Computed values

crystal	space group	system	functional	calculated VBM–CBM gap [eV]
cubic CoHf₄Ir₄Ni₃Zr₄	P-43m, No. 215	-	HSE12s	0.00
monoclinic Cd₃MgSe₄Te₂Zn₂	Cm, No. 8	-	r2SCAN meta-GGA	1.31
orthorhombic ordered CdS₀.₅Te₀.₅	Pmn2₁, No. 31	(100) surface plane, 13.1 Å thick	HSE06 hybrid DFT	2.19
triclinic CsS₃	P-1, No. 2	(010) surface plane, 9.1 Å thick	HSE06 hybrid DFT	2.79
tetragonal Ga₂MgY₂	P4/mbm, No. 127	(100) surface plane, 7.3 Å thick	DFT (PBEsol)	0.00
Au2In	-	(101) film, about 9 Å thick	optB88-vdW	0.00
tetragonal IrRu₂Si₃	P4/mmm, No. 123	(101) surface plane, 5.6 Å thick	HSE06 hybrid DFT	0.00
monoclinic S₆SnTaTi	Cm, No. 8	two-dimensional crystal, N = 2 layers	HSE06+D3(BJ)	0.00